Calculated properties

| Crystal | Case | Functional | Remark | Mean tilt angle θ of the tails relative to the surface normal [°] |
|---|---|---|---|---|
| unmodified tungsten (110) | ordered monolayer of the carboxylic acid C13H10O2 (R-COOH → RCOO* + ½ H2, R = biphenyl-4-yl), 4.04 molecules per nm², 2 per cell | rev-vdW-DF2 | this kind of calculation missed its lab check; such tilts were far too large | 13 |
| bare anatase TiO2(101) | ordered monolayer of the thiol C11H24S (R-SH → RS* + H*, R = undecyl, H* on a surface anion), 5.17 molecules per nm², 2 per cell | rev-vdW-DF2 | this kind of calculation missed its lab check; such tilts were far too large; protons moved, so the layer isn't quite the equation's product | 31 |
| bare Cu2O(111) | ordered monolayer of the amine C4H11N (R-NH2 → RNH2*, R = butyl), 4.84 molecules per nm², 3 per cell | rev-vdW-DF2 | this kind of calculation missed its lab check; such tilts were far too large; a non-stoichiometric surface may be more stable; not every molecule is bonded to the surface; includes a rearrangement of the surface | 35 |
| uncoated GaN(10-10) substrate | ordered monolayer of the thiol C8H18S (R-SH → RS* + H*, R = octyl, H* on a surface anion), 2.43 molecules per nm², 2 per cell | rev-vdW-DF2 | this kind of calculation missed its lab check; such tilts were far too large | 64 |
| uncoated TiN(100) substrate | ordered monolayer of the phosphonic acid C18H39O3P (R-PO(OH)2 → RPO3* + H2, R = octadecyl), 4.48 molecules per nm², 2 per cell | rev-vdW-DF2 | this kind of calculation missed its lab check; such tilts were far too large; includes a rearrangement of the surface | 36.5 |
| hydroxylated (0001) surface of α-quartz SiO2 (geminal silanols, 9.7 OH/nm²) | ordered monolayer of the aminosilane C16H37NSi (O-H* + R-SiMe2(NMe2) → O-SiMe2R* + HNMe2, R = dodecyl), 1.95 molecules per nm², 2 per cell | rev-vdW-DF2 | this kind of calculation missed its lab check; such tilts were far too large | 67.5 |
| bare m-WO3(001) surface | ordered monolayer of the thiol C8H18S (R-SH → RS* + H*, R = octyl, H* on a surface anion), 3.69 molecules per nm², 2 per cell | rev-vdW-DF2 | this kind of calculation missed its lab check; such tilts were far too large; protons moved, so the layer isn't quite the equation's product | 49 |
| bare (0001)-oriented α-Al2O3 substrate | ordered monolayer of the phosphonic acid C12H24F3O3P (R-PO(OH)2 → RPO3H* + H*, R = 12,12,12-trifluorododecyl, H* on a surface anion), 3.83 molecules per nm², 3 per cell | rev-vdW-DF2 | this kind of calculation missed its lab check; such tilts were far too large; includes a rearrangement of the surface | 45.3 |
| unmodified copper (100) | ordered monolayer of the thiol C11H24OS (R-SH → RS* + ½ H2, R = 11-hydroxyundecyl), 5.26 molecules per nm², 2 per cell | rev-vdW-DF2 | this kind of calculation missed its lab check; without the metal adatoms that real thiolates bind; such tilts were far too large | 27 |
| unmodified silver (111) | ordered monolayer of the carboxylic acid C13H26O2 (R-COOH → RCOO* + ½ H2, R = dodecyl), 5.56 molecules per nm², 2 per cell | rev-vdW-DF2 | this kind of calculation missed its lab check; such tilts were far too large | 25 |
| bare m-ZrO2(-111) surface | ordered monolayer of the phosphonic acid C12H27O3P (R-PO(OH)2 → RPO3H* + H*, R = dodecyl, H* on a surface anion), 4.51 molecules per nm², 2 per cell | rev-vdW-DF2 | this kind of calculation missed its lab check; such tilts were far too large; a proton has passed between the heads, so the equation gives their average form | 37 |
| bare Mo(110) | ordered monolayer of the amine C8H19N (R-NH2 → RNH2*, R = octyl), 4.09 molecules per nm², 2 per cell | rev-vdW-DF2 | this kind of calculation missed its lab check; such tilts were far too large | 47 |